Calculated properties

| Crystal | Theory | Remark | Result |
|---|---|---|---|
| Ge grain-boundary diffusion in fcc Al along the Σ5 (210)[001] symmetric tilt boundary | GGA-PBEsol | the same calculation in r2SCAN missed its lab check | activation energy for diffusion along [001] (including any defect formation energy) 0.53 eV; activation energy for diffusion along [1-20] (including any defect formation energy) 0.85 eV; activation energy difference relative to bulk diffusion, along the easiest direction -0.76 eV; Q_gb − Q_v + E_seg (minimum over directions, E_seg < 0 for segregation) -1.06 eV |
| Mo self-diffusion along the Σ19 (116)[1-10] symmetric tilt grain boundary in bcc Mo | GGA-PBEsol | the same calculation in r2SCAN missed its lab check; may depend on the cell's width | activation energy for diffusion along [33-1] (including any defect formation energy) 3.04 eV; activation energy difference relative to bulk diffusion, along the easiest direction -3.14 eV |
| Ag self-diffusion along the Σ5 (210)[001] symmetric tilt grain boundary in fcc Ag | GGA-PBEsol | the same calculation in r2SCAN missed its lab check; may depend on the cell's width | activation energy for diffusion along [1-20] (including any defect formation energy) 0.66 eV; activation energy difference relative to bulk diffusion, along the easiest direction -1.08 eV |
| Ni migration in bulk fcc Cu | r²SCAN | this method missed its lab check | Q = E_f + E_m (E_f = 0 if no defect must form) 2.28 eV |